Simulation summary

r²SCAN+U run on Sr3CaFe4O12 in Amm2 finished: DOS at the Fermi level = 0.12 per eV per atom
r²SCAN run on Pt₅Ni₄Mn in Pmmm, No. 47 finished: DOS at the Fermi level = 0.91 per eV per atom
r²SCAN run on Zn₅AuNi₆ in P2/m, No. 10 finished: DOS at the Fermi level = 0.34 per eV per atom
r²SCAN+rVV10 run on Bi₂Ca₅Sb₂ in Cmce, No. 64 finished: DOS at the Fermi level = 0.22 per eV per atom
r²SCAN run on Sc3Zr3RuBi2 in P-62m finished: DOS at the Fermi level = 0.85 per eV per atom
r²SCAN run on Sc2HfFe9 in R-3m finished: DOS at the Fermi level = 0.54 per eV per atom
r²SCAN run on MnCrW in Imma, No. 74 finished: DOS at the Fermi level = 0.98 per eV per atom
r²SCAN run on HfSc₅C₄ in C2/m, No. 12 finished: DOS at the Fermi level = 0.19 per eV per atom
r²SCAN+rVV10 run on CaY4Bi5 in Immm finished: DOS at the Fermi level = 0.24 per eV per atom
r²SCAN+rVV10 run on BaSrSb3 in Pnna finished: DOS at the Fermi level = 0.30 per eV per atom
r²SCAN run on Sc₆Si₂AsSe₃ in C2/m, No. 12 finished: DOS at the Fermi level = 0.20 per eV per atom
r²SCAN run on Hg₂Rb₅F₁₂ in C2/m, No. 12 finished: DOS at the Fermi level = 0.20 per eV per atom
r²SCAN run on GaMgSr₃ in Cmcm, No. 63 finished: DOS at the Fermi level = 0.69 per eV per atom
r²SCAN run on IrLaC₂ in Cc, No. 9 finished: DOS at the Fermi level = 0.15 per eV per atom
r²SCAN run on Be₁₃Np in Fm3̄c, No. 226 finished: DOS at the Fermi level = 0.17 per eV per atom
r²SCAN run on Al₄AuCoY₂ in Amm2, No. 38 finished: DOS at the Fermi level = 0.40 per eV per atom
r²SCAN+U run on Fe₂LaSr₂O₇ in I4/mmm, No. 139 finished: DOS at the Fermi level = 0.076 per eV per atom
r²SCAN+rVV10 run on BaRuSnP in P4/nmm finished: DOS at the Fermi level = 0.34 per eV per atom
r²SCAN run on Sn₂Ga₃CoSc₃ in P6̄2m, No. 189 finished: DOS at the Fermi level = 0.37 per eV per atom
r²SCAN run on BiAu₉Sr₂ in R3̄m, No. 166 finished: DOS at the Fermi level = 0.22 per eV per atom
r²SCAN+rVV10 run on InCs₂SbI₆ in R3̄, No. 148 finished: DOS at the Fermi level = 0.004 per eV per atom
r²SCAN run on Mo₄Sc in I4/m, No. 87 finished: DOS at the Fermi level = 0.82 per eV per atom
r²SCAN run on Pd₅Ni₂Mo in Pbam, No. 55 finished: DOS at the Fermi level = 0.76 per eV per atom
r²SCAN run on Y3Co2Ni7 in R-3m finished: DOS at the Fermi level = 0.72 per eV per atom